DFT results

When the neutral point defect Te_i in Zr6AlTe2 in P31m, #157 (27-atom supercell, referenced to the pure elements) is calculated with DFT (PBEsol), the E_form is 2.85 eV.
We ran rVV10 on the point defect P_Sb (next to 3 Se and 3 Te) in Sb2Se2Te in R3m, #160 (on 1 of 14 sublattice sites) and found that its ΔE_sub is 0.79 eV.